DFT (r2SCAN) gives Cl on O's site in amorphous In-Zn oxide (In:Zn = 1:3) (at an O site originally bonded to Zn at 1.97 Å, Zn at 1.99 Å, Zn at 2.06 Å, In at 2.22 Å) (remark: a learned potential made the glass; not checked against measurements; one site in one model; in a larger cell the conduction band may take its electrons) a transition level below conduction band (+1/-1) of -1.65 eV. HSE06 (relaxed in HSE06) predicts that Cl on O's site in amorphous In-Ga-Zn oxide (In:Ga:Zn = 4:2:3) (at an O site originally bonded to Ga at 1.82 Å, Zn at 1.97 Å, Zn at 2.02 Å, In at 2.26 Å) (remark: a learned potential made the glass; not checked against measurements; one site in one model; includes a lasting rearrangement of the glass) has a transition level below conduction band (+1/-1) of -0.73 eV. HSE06 (relaxed in HSE06) predicts that substitutional F at the O site in a-InGaZnO with In:Ga:Zn = 1:2:1 (at an O site with original bond lengths of 1.93, 1.94 and 2.01 Å (Zn–O) and 2.02 Å (Ga–O)) (remark: a learned potential made the glass; not checked against measurements; one site in one model) has a transition level below conduction band (+1/-1) of -0.69 eV. HSE06 (relaxed in HSE06) predicts that O_i in a-InGaZnO4 (site relaxing to an O–O peroxide dimer in the 0 charge state, with neighbors Ga at 1.88 Å and Zn at 2.07 Å on one end, two Zn at 2.00 and 2.22 Å on the other) (remark: a learned potential made the glass; not checked against measurements, and a related check on crystals missed; one site in one model) has a transition level below conduction band (0/-1) of 0.65 eV and a transition level above valence band (0/-1) of 1.99 eV. DFT (r2SCAN) predicts that the self-trapped-hole peroxide state (q = +2) in a-In-Ga-Zn-O with In:Ga:Zn = 3:1:1 (residing within a few Å of an O atom with states at the top of the valence band, original first shell: Ga at 1.83 Å, Zn at 2.03 Å, In at 2.10 Å) (remark: a learned potential made the glass; not checked against measurements, and a related check on crystals missed; a single hole may be bound too weakly; one site in one model; the holes would rather be in the valence band) has a transition level below conduction band (+2/+1) of 1.56 eV and a transition level above valence band (+2/+1) of -0.37 eV. HSE06 (relaxed in HSE06) predicts that Cl on O's site in amorphous In-Ga-Zn oxide (In:Ga:Zn = 2:2:1) (at an O site originally bonded to In at 2.21 Å, In at 2.23 Å, In at 2.29 Å, In at 2.44 Å) (remark: a learned potential made the glass; not checked against measurements; one site in one model) has a transition level below conduction band (+1/-1) of -0.58 eV. DFT (r2SCAN) predicts that substitutional N at the O site in a-InGaZnO with In:Ga:Zn = 3:2:1 (at an O site originally bonded to Ga at 1.88 Å, Zn at 2.15 Å, In at 2.17 Å, Ga at 2.25 Å) (remark: a learned potential made the glass; not checked against measurements, and a related check on crystals missed; a single hole may be bound too weakly; one site in one model) has a transition level below conduction band (+1/0) of 1.22 eV, a transition level below conduction band (0/-1) of 0.88 eV, a transition level above valence band (+1/0) of 0.14 eV and a transition level above valence band (0/-1) of 0.49 eV. HISS gives F on O's site in amorphous In-Ga-Zn oxide (In:Ga:Zn = 2:1:2) (at an O site originally bonded to Zn at 2.03 Å, Zn at 2.08 Å, In at 2.11 Å, In at 2.25 Å) (remark: a learned potential made the glass; not checked against measurements; one site in one model; includes a lasting rearrangement of the glass) a transition level below conduction band (+1/-1) of -0.47 eV. r2SCAN+rVV10 + SOC gives a freestanding hexagonal BN monolayer with one B atom replaced by C and one H atom adsorbed next to it (remark: the same atoms are lower as another defect; the conduction band edge is a weakly bound state; such values missed their lab check) a transition level below conduction band (+2/0) of 6.19 eV. HSE06 (relaxed in HSE06) predicts that substitutional N at the O site in a-InGaZnO with In:Ga:Zn = 10:1:1 (at an O site with original In–O bond lengths of 2.15, 2.15, 2.21 and 2.21 Å) (remark: a learned potential made the glass; not checked against measurements, and a related check on crystals missed; one site in one model) has a transition level below conduction band (+1/0) of 0.97 eV, a transition level below conduction band (0/-1) of 1.08 eV, a transition level above valence band (+1/-1) of 1.12 eV, a transition level above valence band (+1/0) of 1.18 eV and a transition level above valence band (0/-1) of 1.07 eV. HSE06 (relaxed in HSE06) gives substitutional F at the O site in a-InGaZnO with In:Ga:Zn = 1:3:2 (in place of an O atom that had two Ga neighbors at 1.84 and 1.85 Å and one Zn neighbor at 1.99 Å) (remark: a learned potential made the glass; not checked against measurements; one site in one model; the ion has left its site, so it's more like an interstitial near a neutral vacancy) a transition level below conduction band (+1/-1) of -0.16 eV. DD-PBE0 gives V_O in a-In-Ga-Zn-O (In:Ga:Zn = 2:1:3) (162-atom supercell, sample 7) (remark: a learned potential made the glass; not checked against measurements) a transition level below conduction band (+2/0, between each charge's most stable site) of 0.12 eV. DD-PBE0 predicts that O_i in a-In-Ga-Zn-O (In:Ga:Zn = 5:1:3) (site relaxing to an O–O peroxide dimer in the 0 charge state, with neighbors Zn at 2.03 Å and In at 2.18 and 2.65 Å on one end, In at 2.10 and 2.16 Å on the other) (remark: a learned potential made the glass; not checked against measurements, and a related check on crystals missed; one site in one model) has a transition level below conduction band (0/-2) of 0.98 eV and a transition level above valence band (0/-2) of 2.02 eV. HISS predicts that F on O's site in amorphous In-Ga-Zn oxide (In:Ga:Zn = 3:1:2) (at an O site originally bonded to In at 2.07 Å, In at 2.13 Å, In at 2.15 Å) (remark: a learned potential made the glass; not checked against measurements; one site in one model; the ion has left its site, so it's more like an interstitial near a neutral vacancy) has a transition level below conduction band (+1/-1) of -0.77 eV. hybrid DFT (HSE06) predicts that oxygen interstitial (O_i) in amorphous In-Ga oxide with In:Ga = 1:5 (site-averaged) (remark: a learned potential made the glass; not checked against measurements, and a related check on crystals missed; the RPA puts such levels lower in energy) has a transition level below conduction band (0/-2) of 1.35 eV. HSE06 (relaxed in HSE06) gives interstitial O in amorphous In-Zn oxide (In:Zn = 1:1) (at a site where it rests at charge 0 as a peroxide ion, with O bonded to Zn at 2.04 Å, In at 2.19 Å, In at 2.21 Å, and O bonded to Zn at 2.16 Å, In at 2.23 Å) (remark: a learned potential made the glass; not checked against measurements, and a related check on crystals missed; one site in one model) a transition level below conduction band (0/-1) of 0.54 eV, a transition level below conduction band (-1/-2) of 0.70 eV, a transition level above valence band (0/-2) of 1.39 eV, a transition level above valence band (0/-1) of 1.47 eV and a transition level above valence band (-1/-2) of 1.32 eV.